First-principles data

Within HSE06, an extra oxygen atom in an interstitial position near the SiO2/SiC(11-20) boundary (4H polytype) (1.7 Å into the 4H-SiC from interface 2, bonded to 3 Si at charge +2, bonded to 1 C + 1 Si at charge -2) (remark: one site in one model; a metastable level; includes a wider rearrangement of the stack; the defect moves or rebonds away from this site; this method missed its lab check; includes rebonding) is found to have a vertical level above valence band of 4H-SiC (charge +1 to 0) of 2.91 eV, a relaxation energy after the vertical transition (charge +1 to 0) of 2.71 eV and a mass-weighted displacement ΔQ between the charge states (+1/0) of 9.6 amu^½ Å.